Simulation summary

[RPBE//rev-vdW-DF2] the reaction Ir(acac)3* → Ir(CH3C(O)CC(CH3)O)(acac)2* + H* on Ir(111) precovered with 3.7 CH3 per nm², 1.61 nm² cell, acac: acetylacetonate: transition-state destabilisation relative to the clean surface, both energies referenced to the gas (positive = less stable) = 1.66 eV
[optB88-vdW//rev-vdW-DF2] the reaction ScCl3* → ScCl2* + Cl* on Al/Sc-terminated Al3Sc(111) precovered with 5.2 C2H5 per nm², 1.16 nm² cell (remark: the same calculation in rev-vdW-DF2 missed its lab check on clean surfaces' barriers; the saddle has no imaginary mode on a rigid slab; the layer rearranges into a higher form than its reference, and a lower one may exist; getting through the layer probably has a higher barrier; it binds differently on the clean surface): transition-state destabilisation relative to the clean surface, both energies referenced to the gas (positive = less stable) = 1.63 eV
[RPBE//rev-vdW-DF2] reaction Co(iPr-dad)2* → Co(CH3CH(CH3)NCHCNCH(CH3)CH3)(iPr-dad)* + H* on Si-terminated CoSi2(111) precovered with 4.0 CH3 per nm², 1.49 nm² cell, iPr-dad: 1,4-diisopropyl-1,4-diazabutadiene (remark: the layer rearranges into a higher form than its reference, and a lower one may exist): transition-state destabilisation relative to the clean surface, both energies referenced to the gas (positive = less stable) = 0.76 eV
[r²SCAN+rVV10//rev-vdW-DF2] reaction Ru(PF3)2* → Ru(PF3)* + PF3* on Ru/Si-terminated CsCl-type RuSi(110) precovered with 6.2 P per nm², supercell area of 0.97 nm² (remark: the same calculation in rev-vdW-DF2 missed its lab check on clean surfaces' barriers; the surface itself rearranges; the layer rearranges into a higher form than its reference, and a lower one may exist; the clean surface was searched harder than the layer; the clean surface's value is doubtful): transition-state destabilisation relative to the clean surface, both energies referenced to the gas (positive = less stable) = -0.18 eV
[r²SCAN+rVV10//rev-vdW-DF2] reaction Ru(C6H6)(tmm)* + O* → Ru(CH2C(CH)CH2)(C6H6)* + OH* on Ru(0001) precovered with 10.1 O per nm², 1.59 nm² cell, tmm: trimethylenemethane (remark: the same calculation in rev-vdW-DF2 missed its lab check on clean surfaces' barriers; the clean surface's cell may differ in width): transition-state destabilisation relative to the clean surface, both energies referenced to the gas (positive = less stable) = 1.02 eV
[RPBE//rev-vdW-DF2] reaction Rh(hfac)(CO)2* → Rh(hfac)(CO)* + CO* on Rh(211) precovered with 1.1 hfac per nm², 1.78 nm² cell, hfac: hexafluoroacetylacetonate (remark: it binds differently on the clean surface): transition-state destabilisation relative to the clean surface, both energies referenced to the gas (positive = less stable) = 1.67 eV
[rev-vdW-DF2] loss of one N atom from adsorbed N2O to the Mo(110) surface, leaving NO* and N*, at a chlorine precoverage of 8.9 atoms per nm², supercell area of 1.12 nm² (remark: this method missed its lab check on clean surfaces' barriers; the layer rearranges into a higher form than its reference, and a lower one may exist; the clean surface's value is doubtful): transition-state destabilisation relative to the clean surface, both energies referenced to the gas (positive = less stable) = 1.82 eV
[r²SCAN+rVV10//rev-vdW-DF2] reaction SiCl* → Cl* + Si* on Ni-terminated δ-Ni2Si(100) (axes b < a < c) precovered with 3.8 SiCl per nm², supercell area of 1.05 nm² (remark: the same calculation in rev-vdW-DF2 missed its lab check on clean surfaces' barriers; the clean surface's value is doubtful): transition-state destabilisation relative to the clean surface, both energies referenced to the gas (positive = less stable) = 0.05 eV
[optB88-vdW//rev-vdW-DF2] elementary step NbI5* → NbI4* + I* on NbSi2(10-12) (Si termination) with CH3 pre-adsorbed at 6.5 per nm², supercell area of 1.53 nm² (remark: the same calculation in rev-vdW-DF2 missed its lab check on clean surfaces' barriers; the barrier may be far too high, as the path may not begin at the reactant's lowest pose; the surface itself rearranges; the layer rearranges into a higher form than its reference, and a lower one may exist; may include a further rebuilding of the surface; it binds differently on the clean surface): transition-state destabilisation relative to the clean surface, both energies referenced to the gas (positive = less stable) = 4.14 eV
[RPBE//rev-vdW-DF2] surface reaction MoOCl4* → MoCl4* + O* on silicon-terminated tetragonal MoSi2(112) precovered with 3.2 N(CH3)2/nm², supercell area of 1.24 nm² (remark: only an estimate, as no saddle converged; the clean surface's value is doubtful): transition-state destabilisation relative to the clean surface, both energies referenced to the gas (positive = less stable) = 1.10 eV
[rev-vdW-DF2] the reaction SiH3Cl* → SiH2Cl* + H* on Si-terminated tetragonal WSi2(112) precovered with 16.9 F per nm², 1.24 nm² cell (remark: this method missed its lab check on clean surfaces' barriers; the layer has a lower arrangement that the search missed; the barrier may be too high, as the path starts above the reactants' lowest state; the surface itself rearranges; the layer rearranges into a higher form than its reference, and a lower one may exist; may include a further rebuilding of the surface; the clean surface's value is doubtful): transition-state destabilisation relative to the clean surface, both energies referenced to the gas (positive = less stable) = 2.21 eV
[r²SCAN+rVV10//rev-vdW-DF2] surface step Co(CO)3(NO)(ads) → Co(CO)2(NO)(ads) + CO(ads) on Al/Co-terminated CoAl(110) with a preadsorbed C2H5 coverage of 3.3 nm⁻², supercell area of 0.91 nm² (remark: the same calculation in rev-vdW-DF2 missed its lab check on clean surfaces' barriers; the saddle has no imaginary mode on a rigid slab; the slab's lower magnetic state isn't used; the clean surface's value is doubtful; further bonds break past the saddle): transition-state destabilisation relative to the clean surface, both energies referenced to the gas (positive = less stable) = -0.32 eV